First-principles data

hybrid DFT (HSE06) predicts that orthorhombic YB (space group Cmcm) has a lowest optical phonon frequency at Γ (imaginary shown as negative) of 135.1 cm⁻¹.
DFT (r2SCAN) gives rhombohedral MgGePAs (space group R3m) an E_form of -0.3 eV per atom.
hybrid DFT (HSE06) predicts that CuPbBi (space group F-43m) (at 3 GPa) (remark: without LO-TO splitting) has a highest Γ-point phonon frequency of 111 cm⁻¹.
MACE-MPA-0 (machine-learned potential) predicts that tetragonal LaPdGa2Si (space group I4mm) has a lowest optical phonon frequency at Γ (imaginary shown as negative) of 84.87 cm⁻¹.
DFT (r2SCAN) predicts that tetragonal In3AlSb4 (space group P-4m2) has a calculated band gap of 0.5 eV.
DFT (r2SCAN) gives cubic MgCd3O4 (space group P-43m) a volume per atom of 15 Å³ per atom.
PBEsol+SOC predicts that tetragonal Lu2AsO2 (space group I4/mmm) has an electronic DOS in a window of about ±0.2 eV centered on the Fermi energy of 0.146 states/eV per atom.
DFT-PBEsol gives cubic Al5AgSe8 (space group F-43m) a directional harmonic mean hole mass ⟨1/m_h*⟩⁻¹ of 0.685 m_e, a VRH shear modulus G of 26.39 GPa, a VRH-averaged elastic modulus E of 70.64 GPa, a c11 of 90.81 GPa, a c12 of 64.00 GPa and a c44 of 41.42 GPa.
DFT (r2SCAN) gives monoclinic Ba4SrAu2S7O (space group Cm) (+1.5% equibiaxial strain in (100)) a volume per atom of 27 Å³ per atom.
MS0 predicts that trigonal MgYNi2Bi2 (space group P-3m1) has an electronic DOS in a window of about ±0.2 eV centered on the Fermi energy of 0.377 states/eV per atom.
DFT (r2SCAN) gives orthorhombic Al3BP3As (space group Pmm2) (+0.75% equibiaxial strain in (001)) a volume per atom of 19 Å³ per atom.
DFT-PBEsol predicts that alpha-quartz SiO2 (space group P3221) (remark: doubtful: two programs disagree under PBEsol) has a polycrystalline Poisson's ratio ν (Hill average) of 0.037. Experimentally, SiO2 (P3221) has a Poisson's ratio of 0.08 (quartz).